First-principles data

r2SCAN+rVV10 predicts that monoclinic Rb2BaZn2S4 (C2/m, No. 12) has a field gradient Vzz (Rb) of 2.16 ×10²¹ V/m², a field gradient's asymmetry (Rb) of 0.56, a quadrupole coupling size (Rb) of 6.97 MHz, a highest NQR line (Rb) of 3.66 MHz, a field gradient Vzz (Ba) of 13.6 ×10²¹ V/m² and a field gradient's asymmetry (Ba) of 0.80.
r²SCAN predicts that monoclinic Ca2In7Sn2 (C2/m, No. 12) has a field gradient Vzz (Ca) of 0.85 ×10²¹ V/m², a field gradient's asymmetry (Ca) of 0.43, a quadrupole coupling size (Ca) of 0.835 MHz, a highest NQR line (Ca) of 0.176 MHz, a field gradient Vzz (Sn) of 17.7 ×10²¹ V/m² and a field gradient's asymmetry (Sn) of 0.55.
r²SCAN gives ErMoB3 (P21/m) a field gradient Vzz (Mo) of -3.70 ×10²¹ V/m², a field gradient's asymmetry (Mo) of 0.26, a quadrupole coupling size (Mo) of 1.97 MHz and a highest NQR line (Mo) of 0.583 MHz.
r²SCAN gives hexagonal LaIr6Sn4 (P-6m2, No. 187) a field gradient Vzz (La) of -7.03 ×10²¹ V/m², a field gradient's asymmetry (La) of 0.00, a quadrupole coupling size (La) of 35.0 MHz and a highest NQR line (La) of 7.50 MHz.
r2SCAN+U predicts that Rb2Fe(SO4)2·6H2O (P21/c) has a field gradient Vzz (Rb) of -1.55 ×10²¹ V/m², a field gradient's asymmetry (Rb) of 0.89, a quadrupole coupling size (Rb) of 5.00 MHz, a highest NQR line (Rb) of 2.81 MHz, a field gradient Vzz (Fe) of 17.4 ×10²¹ V/m² and a field gradient's asymmetry (Fe) of 0.25.
r²SCAN gives GaTi2V2S8 (Imm2) a field gradient Vzz (Ga) of 1.42 ×10²¹ V/m², a field gradient's asymmetry (Ga) of 0.98, a quadrupole coupling size (Ga) of 5.87 MHz, a highest NQR line (Ga) of 3.37 MHz, a field gradient Vzz (Ti) of -1.95 ×10²¹ V/m² and a field gradient's asymmetry (Ti) of 0.35.
r²SCAN predicts that rhombohedral LiScS2 (R-3m, No. 166) has a field gradient Vzz (Li) of 0.008 ×10²¹ V/m², a field gradient's asymmetry (Li) of 0.00, a quadrupole coupling size (Li) of 0.0081 MHz, a highest NQR line (Li) of 0.0041 MHz, a field gradient Vzz (Sc) of 0.047 ×10²¹ V/m² and a field gradient's asymmetry (Sc) of 0.00.
r2SCAN+rVV10 gives Tl3RhPa2Se6 (C2/m) a field gradient Vzz (Rh) of 5.82 ×10²¹ V/m² and a field gradient's asymmetry (Rh) of 0.17.
r²SCAN predicts that tetragonal Sc2InSb (I-4m2, No. 119) has a field gradient Vzz (In) of 18.4 ×10²¹ V/m², a field gradient's asymmetry (In) of 0.00, a quadrupole coupling size (In) of 343 MHz, a highest NQR line (In) of 57.1 MHz, a field gradient Vzz (Sb) of 22.3 ×10²¹ V/m² and a field gradient's asymmetry (Sb) of 0.00.
r²SCAN gives tetragonal Sc2IrPd3Si4 (P-4m2, No. 115) a field gradient Vzz (Sc) of 1.63 ×10²¹ V/m², a field gradient's asymmetry (Sc) of 0.03, a quadrupole coupling size (Sc) of 8.66 MHz and a highest NQR line (Sc) of 1.86 MHz.
r²SCAN predicts that rhombohedral Y4Ir2Ga (R-3m, No. 166) has a field gradient Vzz (Ga) of -0.78 ×10²¹ V/m², a field gradient's asymmetry (Ga) of 0.00, a quadrupole coupling size (Ga) of 3.22 MHz and a highest NQR line (Ga) of 1.61 MHz.
r2SCAN+rVV10 gives hexagonal tin monosulfide (P6_3mc, No. 186) a field gradient Vzz (Sn) of -11.8 ×10²¹ V/m², a field gradient's asymmetry (Sn) of 0.00, a field gradient Vzz (S) of -1.90 ×10²¹ V/m², a field gradient's asymmetry (S) of 0.00, a quadrupole coupling size (S) of 3.19 MHz and a highest NQR line (S) of 1.59 MHz.
r2SCAN+rVV10 predicts that tetragonal RbK2OBr (P4/mmm, No. 123) has a field gradient Vzz (Rb) of -18.6 ×10²¹ V/m², a field gradient's asymmetry (Rb) of 0.00, a quadrupole coupling size (Rb) of 60.0 MHz, a highest NQR line (Rb) of 30.0 MHz, a field gradient Vzz (K) of -10.0 ×10²¹ V/m² and a field gradient's asymmetry (K) of 0.03.
r2SCAN+U predicts that orthorhombic Cs2VO(P2O7) (Pnma, No. 62) has a field gradient Vzz (V) of 8.19 ×10²¹ V/m², a field gradient's asymmetry (V) of 0.02, a quadrupole coupling size (V) of 10.3 MHz, a highest NQR line (V) of 2.21 MHz, a field gradient Vzz (P) of 5.91 ×10²¹ V/m² and a field gradient's asymmetry (P) of 0.72.
r²SCAN gives trigonal KRhCdH6 (P312, No. 149) a field gradient Vzz (K) of -1.71 ×10²¹ V/m², a field gradient's asymmetry (K) of 0.00, a quadrupole coupling size (K) of 2.50 MHz, a highest NQR line (K) of 1.25 MHz, a field gradient Vzz (Rh) of 0.067 ×10²¹ V/m² and a field gradient's asymmetry (Rh) of 0.00.
r2SCAN+rVV10 predicts that triclinic Pb2(AsF6)(HF2)F2 (P-1, No. 2) has a field gradient Vzz (Pb) of -18.3 ×10²¹ V/m², a field gradient's asymmetry (Pb) of 0.65, a field gradient Vzz (As) of 0.81 ×10²¹ V/m², a field gradient's asymmetry (As) of 0.78, a quadrupole coupling size (As) of 6.07 MHz and a highest NQR line (As) of 3.33 MHz.